formula & symmetry & case & theory & remark & result \\
\hline
cubic (B1) Al$_{0.75}$Sc$_{0.25}$N with 8.33% cation-site Zn and 8.33% anion-site O substitution & - & zero stress, one Al$_{32}$Sc$_{12}$Zn$_{4}$N$_{44}$O$_{4}$ special quasirandom structure (SQS) & HSE06 on r2SCAN+rVV10 geometries & the same calculation in r2SCAN+rVV10 missed its lab check & energy difference from the wurtzite phase, E − E$_{wurtzite}$ 191.4 meV per formula unit \\
a-In-Zn-O (cation ratio In:Zn = 5:1) & - & O atom (bonded to 3 In; to 4 In without the defect; 3.23 Å from the defect) at interstitial H (charge +1; as a hydroxyl; nearest metals Zn at 2.2 Å, In at 2.5 Å, In at 2.5 Å, Zn at 2.7 Å and In at 2.8 Å) & r²SCAN & such values missed their lab check; a learned potential made the glass & ¹⁷O QCC (C_Q) 5.22 MHz; asymmetry parameter of the nuclear quadrupole interaction 0.33 \\
cation-deficient wurtzite Al$_{0.75}$Sc$_{0.25}$N with 2.08% of cation sites vacant to compensate Si on 6.25% of cation sites & - & (0001)-oriented film at -2% biaxial strain, single Al$_{32}$Sc$_{12}$Si$_{3}$N$_{48}$ special quasirandom structure, monodomain & DFT-LDA & the same calculation in r2SCAN+rVV10 missed its lab check & effective thin-film piezoelectric coefficient d$_{33}$,f (substrate-clamped, along the surface normal) 6.80 pm/V \\
the reaction CH3COH* → CH3CO* + H* on Rh(111) & - & - & harmonic transition-state theory on r2SCAN+rVV10//rev-vdW-DF2 & the same calculation in rev-vdW-DF2 missed its lab check on barriers; the slab's lower magnetic state isn't used & log10 k$_{f}$(200 °C) in s⁻¹ 9.6; log10 k$_{f}$(300 °C) in s⁻¹ 10.2; log10 k$_{f}$(400 °C) in s⁻¹ 10.7; 300 °C reverse rate constant per site at unit coverages, log10(k/s⁻¹) 3.6 \\
Al$_{2}$Ru & I4/mmm & - & r2SCAN + Boltzmann transport with electron-phonon scattering & this method missed its lab check on Hall coefficients for a constant mean free path; its Fermi surface is small, so slight doping could change this greatly; it has a gap, or nearly one, in some functional, so may be no metal & ordinary Hall effect (OHE) coefficient in a weak a-axis magnetic field at 295 K (negative for electrons) 1270 ×10⁻¹⁰ m³/C; low-field ordinary Hall coefficient R$_{H}$ at 295 K for B ∥ c 1030 ×10⁻¹⁰ m³/C; directionally averaged low-field Hall coefficient R$_{0}$ at T = 295 K 1190 ×10⁻¹⁰ m³/C; phonon-limited Hall mobility at 295 K from direction-averaged transport coefficients 1400 cm²/Vs \\
glassy InGaZnO$_{4}$ & - & Zn atom (neighbours O at 1.86, 2.07 and 2.10 Å; H at 1.59 Å; nearest metal Ga at 2.72 Å; 1.59 Å from the defect) at interstitial H (charge -1; as H on metal; nearest metals Zn at 1.6 Å, Zn at 1.7 Å, Ga at 2.5 Å, Ga at 2.8 Å and In at 3.5 Å) & HSE06 on r2SCAN geometries & such values missed their lab check; a learned potential made the glass; usually not the lowest form at this charge; includes a lasting rearrangement of the glass & ⁶⁷Zn quadrupolar coupling constant C_Q -33.0 MHz; asymmetry parameter of the nuclear quadrupole interaction 0.81 \\
α-cristobalite SiO$_{2}$(101) at a hydroxyl coverage of 4.9 nm⁻² (one OH per silanol Si) & - & reaction O-H* + SiHCl3 → O-SiCl3* + H2 (first ligand exchange), 1.63 nm² surface cell & transition-state theory on HSE06-D3(BJ)//r2SCAN+rVV10 with a ωB97M-V cluster correction & r2SCAN+rVV10 missed its lab check on barriers & log10 k for the surface reaction of the adsorbed reactant (k in s⁻¹, 300 °C) -1.5; log10 k for the surface reaction of the adsorbed reactant (k in s⁻¹, 400 °C) 0.5 \\
YAG (Al$_{5}$Y$_{3}$O$_{12}$) & Ia$\bar{3}$d & Mg-on-Al substitution, 16a site, 6-fold coordinated by O, average neighbour distance 1.92 Å, with elemental reservoirs & r2SCAN with HSE06 band edges & not checked against measurements & defect formation energy E^f for a mid-gap Fermi level 1.92 eV; favored charge state for the Fermi level at the gap center -1 e \\
gas-phase proton-transfer reaction Ga(CH$_{3}$)$_{3}$ + H$_{2}$O$_{2}$ → Ga(CH$_{3}$)$_{2}$(OOH) + CH$_{4}$ & - & - & r2SCAN-D4//ωB97X-D3(BJ) & - & ΔH$_{r}$(T = 298 K) -103.5 kJ/mol \\
gas-phase reaction WO2Cl2 → WOCl2 + O & - & - & a collision-limit estimate on ωB97M-V//PBE0-D3(BJ) with Lindemann falloff & not checked against measurements; unsure, as CCSD(T) disagrees; a ground state's spin is unsure & log₁₀ k$_{ub}$ (s⁻¹), upper bound at T = 300 °C and p(N$_{2}$) = 100 Pa -41.9 \\
amorphous In-Ga-Zn-O (In:Ga:Zn = 3:1:2) & - & O atom (neighbours Zn at 1.94 Å (which has 5 O), In at 2.12 Å (5 O), In at 2.31 Å (6 O), In at 2.33 Å (6 O)), undefected host, quenched structure no. 1, broadening width 1 eV, energies corrected to reproduce the experimental peak in ZnO & r2SCAN with half a core hole & not checked against measurements; a learned potential made the glass & O K-edge absorption cross section at the 1st of 2 peaks 1.09 Mb; O K-edge absorption cross section at the 2nd of 2 peaks 0.95 Mb \\
HF$_{2}$⁻-mediated Si–Sn bond scission in the SiGeSn model cluster Si(OH)$_{3}$-SnH$_{3}$ in water & - & associative pathway, 3 additional explicit waters, etchant concentration 1 mol/L & ωB97M-V/C-PCM//B3LYP-D4 & this method missed its lab check & Gibbs free energy of the reactant complex relative to the separated reactants at 25 °C 6.3 kJ/mol; ΔG$_{TS1}$ relative to the sum of the isolated reactants (Si–F bond making, T = 25 °C) 43.8 kJ/mol; Gibbs free energy at 25 °C of adduct intermediate Int1 referenced to the infinitely separated reactants 15.5 kJ/mol; relative free energy of the bond-cleaved second intermediate bearing a new group on its center (25 °C, sum of isolated reactants set to zero) -29.1 kJ/mol; free energy of the H-transfer transition state TS3 relative to the isolated reactants at 25 °C -21.6 kJ/mol; free energy of the product complex with respect to the isolated reactants at 25 °C -89.9 kJ/mol \\